- the gas-phase dissociative electron attachment e⁻ + COBr → CBr + O⁻: B2GP-PLYP-D3(BJ)//ωB97X-D3(BJ) (remark: not checked against measurements) thermochemical onset at 0 K 6.20 eV
- gas-phase reaction Sc(dmae)3 → Sc(dmae)2 + dmae, dmae: 2-dimethylaminoethoxo: ωB97M-V//PBE0-D3(BJ) (remark: not checked against measurements; the functionals disagree widely) BDE at 298 K 538.6 kJ/mol, Gibbs free energy of reaction at 298 K and 1 bar 469 kJ/mol, Gibbs free energy of reaction at 500 K and 1 bar 422 kJ/mol, Gibbs free energy of reaction at 700 K and 1 bar 375 kJ/mol
- the reaction Al(N(CH3)2)3* → Al(N(CH3)2)2* + N(CH3)2* on Al-terminated Al3Ti(110): harmonic transition-state theory on optB88-vdW//rev-vdW-DF2 (remark: the same calculation in rev-vdW-DF2 missed its lab check on barriers; the saddle has no imaginary mode on a rigid slab; the barrier may be too low, as DFT didn't follow the whole path) 200 °C forward rate constant, log10(k/s⁻¹) 5.8, 300 °C forward rate constant, log10(k/s⁻¹) 7.1, 400 °C forward rate constant, log10(k/s⁻¹) 8.0, log10(k_rev/s⁻¹) at 300 °C, per site at unit coverages 3.4, log10 of the reaction probability per incident gas molecule at 300 °C 0.0
- two-atom system of uncharged Al and Ag in free space, ΔE = E_pair − ΣE_atom, lowest electronic state identified: scalar-relativistic CCSD(T) (remark: not checked against measurements) energy relative to the separated atoms at R = 1.8 Å 1.087 eV, energy relative to the separated atoms at R = 2 Å -0.951 eV, energy relative to the separated atoms at R = 2.2 Å -1.801 eV
- Sb_3 cluster on the bare TiN(111) surface with Ti as the outermost layer, putative global minimum, unreacted with the surface: RPBE (remark: the same calculation in r2SCAN+rVV10 missed its lab check; the slab's magnetism may be an artefact) E_bind per atom, free-atom reference (positive = stable) 4.19 eV
- intermediate in the aqueous cleavage of the Si-O bond of SiF2-O in the ring SiF2O(SiH2O) (a cluster model of strained SiO2) by F⁻, 3 further explicit waters, etchant at 1 mol/L, associative path; at this point: adduct: B3LYP-D4/C-PCM internuclear distance of the scissile Si–O bond to the leaving group 1.833 Å
- amorphous In-Ga-Zn oxide (In:Ga:Zn = 2:1:1), Ga atom (bonded to 4 O at 1.81 to 1.92 Å) (the higher in coupling of 2 such), defect-free, quenched sample 5: HSE06 on r2SCAN geometries (remark: such values missed their lab check; a learned potential made the glass) C_Q (e²qQ/h) of ⁷¹Ga 15.2 MHz
- wurtzite ZnO (P63mc), copper atom occupying a zinc lattice site paired with interstitial zinc (Cu_Zn–Zn_i), charge state +1: r²SCAN QTAIM charge of a single Zn atom 1.1 Å away from the defect centre 1.16 e, QTAIM charge of a single O atom 1.8 Å away from the defect centre -1.22 e, O Bader charge averaged over 2 atoms located 2.3 Å from the center of the defect -1.26 e, QTAIM charge of a single O atom 2.5 Å away from the defect centre -1.21 e, QTAIM charge of a single O atom 3.1 Å away from the defect centre -1.30 e, Zn Bader charge averaged over 2 atoms located 3.1 Å from the center of the defect 1.26 e
- indium gallium oxide (amorphous, 3 In per 1 Ga), O atom (bonded to 3 In at 2.07 to 2.17 Å), undefected host, quenched structure no. 4: HSE06 on r2SCAN geometries (remark: such values missed their lab check; a learned potential made the glass) ¹⁷O quadrupolar coupling constant C_Q 5.30 MHz
- Mo (Im-3m), Y on Mo's site at the 1/2⟨111⟩ edge dislocation, Burgers vector 1/2⟨111⟩, line along ⟨112⟩, glide plane (110), one defect per 7.7 Å of line: r2SCAN on PBEsol geometries (remark: this method missed its lab check in other metals) binding energy to the dislocation (positive = attractive) 1.91 eV
- oxygen vacancy (V_O) in amorphous gallium zinc oxide with Ga:Zn = 1:2, structure 7, 156 atoms per cell: HISS (remark: a learned potential made the glass; not checked against measurements) thermodynamic (+2/0) level measured downwards from the conduction band minimum, with the site optimized separately for each charge state 0.40 eV
- free-standing ZrO2 slab (parent phase: monoclinic P21/c, orientation: (110), cation layers: 8), 39 Å² surface cell, 1 HCl added to each of the top and bottom faces: r2SCAN on r2SCAN+rVV10 geometries (remark: not checked against measurements) surface energy σ (mean of both faces, relative to the crystal and free HCl at 0 K) 0.55 J/m2, energy above the monoclinic bulk (space group P21/c), with HCl referenced to the free molecule at 0 K 166.3 meV per cation, average adsorption energy E_ads per HCl molecule, referenced to the clean slab (negative if favourable) -2.258 eV
- RuSi (Pm-3m), interstitial S, under 1 bar of S2, if no compound forms: r²SCAN (remark: not checked against measurements; the small cell strains the interstitial, raising its energy) base-10 logarithm of the solid solubility of sulfur at 100 °C in atoms per matrix atom -87.4, base-10 logarithm of the solid solubility of sulfur at 400 °C in atoms per matrix atom -50.4, base-10 logarithm of the solid solubility of sulfur at 800 °C in atoms per matrix atom -33.2
- amorphous Al2O3 on an amorphous InGaZnO4 substrate, Zn atom (bonded to 4 O at 1.92 to 2.06 Å; 6.7 Å into the amorphous InGaZnO4 from the interface) in a stack: r2SCAN ΔSCF on HSE06 geometries (remark: atoms' shifts narrowly missed their lab check; one small model of the interface) core-level shift (CLS) of Zn 2p from its mean binding energy at interior sites of the amorphous InGaZnO4 -0.04 eV
- adlayer of TiCp on Si-terminated TiSi(210) (axes b < c < a), periodic surface cell of 1.95 square nanometres: RPBE//rev-vdW-DF2 (remark: not checked against measurements; the program warned about an electronic state) ΔEf per adsorbate at 4.1 nm^-2 vs. Ti(s), CH4(g), H2(g), mean 6.02 eV
- CH3N_ads → CH2N_ads + H_ads on silicon-terminated tetragonal MoSi2(112): rev-vdW-DF2 (remark: the surface itself rearranges; the barrier may be too low, as DFT didn't follow the whole path) C-H bond length in the transition state (breaking bond) 1.89 Å, transition-state imaginary-mode wavenumber with immobile slab atoms, sign dropped 292 cm⁻¹, total net Bader charge of the adsorbed species in the TS geometry -1.56 e, ΔE_ZPE‡ for the forward reaction -0.16 eV
- polar orthorhombic (Pca21) HfO2 with C on 6.25% of the cation sites, σ = 0, Hf30C2O64 SQS (one configuration), homogeneous P reversal through P4_2/nmc: r2SCAN+rVV10 (remark: the tetragonal structure is no minimum here, so the path may pass by others) cell volume per cation at the saddle point 33.41 Å³, calculated Eg (at the transition state) 4.57 eV
- amorphous Al2O3 with 7.2 OH per nm², reaction Mo(CO)6 → Mo(CO)5* + CO at a full inhibitor layer of (dimethylamino)trimethylsilane (bound by SiMe3(NMe2) + H* → SiC3H9* + C2H7N; 2.7 per nm²), less one molecule per cell,, 1.11 nm² cell, gas at 10 Pa: transition-state theory on ωB97M-V//r2SCAN+rVV10 (remark: not checked against measurements; one patch of a glass that a learned potential made; the slab has a lower form; with estimated vibrations) log10 of the net turnover frequency in s⁻¹ at 150 °C, neglecting competing reactions -8.5, log10 of the net turnover frequency in s⁻¹ at 250 °C, neglecting competing reactions -7.1, log10 of the net turnover frequency in s⁻¹ at 350 °C, neglecting competing reactions -6.2
- O-deficient orthorhombic Pca2_1 Hf0.5Zr0.5O2 with uncompensated vacancies on 6.25% of the O sites, zero stress, single Hf16Zr16O60 SQS, single domain, axis 1 ∥ long axis, axis 3 ∥ P (fluorite reference): LDA (remark: not checked against measurements) piezoelectric tensor component d33 -7.8 pm/V, piezoelectric tensor component d31 0.5 pm/V, piezoelectric tensor component d32 -1.7 pm/V, piezoelectric tensor component d15 -1.5 pm/V, piezoelectric tensor component d24 8.0 pm/V, effective d33,f of a film clamped by its substrate, along c -8.27 pm/V
- Yb:HfO2 in the antipolar Pbca phase, 18.8 cation% Yb, with compensating V_O on 4.69% of O sites, zero pressure, one Hf26Yb6O61 SQS: r²SCAN (remark: not checked against measurements; the antipolar phase is strongly distorted) smallest pseudocubic lattice constant 5.078 Å, intermediate pseudo-cubic cell parameter 5.123 Å, longest cell edge in the pseudocubic setting 5.207 Å
- gas-phase reaction SnMe3(iBu) → SnHMe3 + Me2C=CH2: ωB97M(2)//PBE0-D3(BJ) (remark: not checked against measurements) 298 K reaction enthalpy 91.9 kJ/mol
- a 4-atom Ag cluster on Ru(0001), with a full layer of H in fcc hollows, unreacted with the surface: RPBE (remark: the same calculation in r2SCAN+rVV10 missed its lab check) energy of the heaped or upright form less the flat-lying form -0.53 eV
- non-crystalline In2O3, In atom (bonded to 6 O; 2.51 Å from the defect) at interstitial H (charge -1; as a hydroxyl; nearest metals In at 2.4 Å, In at 2.5 Å, In at 2.6 Å, In at 2.8 Å and In at 3.1 Å): r²SCAN (remark: not checked against measurements; a learned potential made the glass; the structure isn't a minimum in HSE06; metals trap two of the electrons, and in HSE06 such forms are almost never as stable as charge +1; includes a lasting rearrangement of the glass; without the cell's charged background, about 0.2 eV higher per unit of positive charge; with the core hole its sign may differ) initial-state In 1s core-level binding energy shift relative to the In average in the defect-free film 0.36 eV, initial-state In 1s core-level binding energy shift relative to the same atom in the defect-free structure 0.15 eV
- breakup of free CHFBrI⁻ (a cluster of weakly interacting fragments) into the CHFBr⁻ anion and neutral I: ωB97M-V//ωB97X-D3(BJ) (remark: not checked against measurements) E_diss at 0 K 1.96 eV